DFT results

* PbGe2SiO8 (space group P2), on the lattice of SnGe2SiO8: DFT-PBE (remark: doubtful) orientationally averaged effective hole mass (harmonic average) 2.642 m_e
* Ti2ZrSnO8 (space group I-4), -2.4% uniaxial strain along [001]: DFT-PBEsol (remark: doubtful) orientationally averaged effective hole mass (harmonic average) 2.589 m_e
* orthorhombic Cd3SeTe2 (space group Imm2), under biaxial strain of +1.5% in the (001) plane: DFT-PBEsol orientationally averaged effective hole mass (harmonic average) 0.123 m_e, energy difference ΔE with respect to the unstrained lattice 1.630 meV/atom, average in-plane stress (σ_xx + σ_yy)/2 (tensile > 0) 0.588 GPa
* ferroelectric orthorhombic hafnium dioxide: GLLB-SC orientationally averaged effective hole mass (harmonic average) 1.600 m_e
* rhombohedral Ca2IP (space group R-3m): GLLB-SC orientationally averaged effective hole mass (harmonic average) 0.806 m_e
* trigonal Ba-Sr-Mg-Bi compound BaSrMg4Bi4 (space group P-3m1): GLLB-SC orientationally averaged effective hole mass (harmonic average) 0.160 m_e
* monoclinic Ge6Si5Sn (space group Cm), uniaxially strained by -0.5% along [010]: DFT-PBEsol (remark: doubtful: the gap is so narrow that the bands may be inverted) orientationally averaged effective hole mass (harmonic average) 0.121 m_e
* cubic caesium antimonide (space group Fm-3m), uniaxially strained by +1.2% along [110]: RPBE (remark: doubtful) orientationally averaged effective hole mass (harmonic average) 0.740 m_e
* monoclinic O5SbTa (space group P2/m), (001) in-plane biaxial strain of +2.4%, no out-of-plane cell relaxation: DFT-PBEsol (remark: doubtful: the gap is so narrow that the bands may be inverted) orientationally averaged effective hole mass (harmonic average) 1.704 m_e
* orthorhombic calcium hafnium tin oxide (Ca2HfSnO6) (space group Amm2): DFT-PBEsol (remark: doubtful) orientationally averaged effective hole mass (harmonic average) 1.605 m_e
* trigonal ordered MoSe0.25Te1.75 (space group P3m1), uniaxially strained by +0.5% along [1-100]: DFT-PBEsol orientationally averaged effective hole mass (harmonic average) 1.504 m_e
* rhombohedral GeMg2O6Ti (space group R3): AM05 orientationally averaged effective hole mass (harmonic average) 1.610 m_e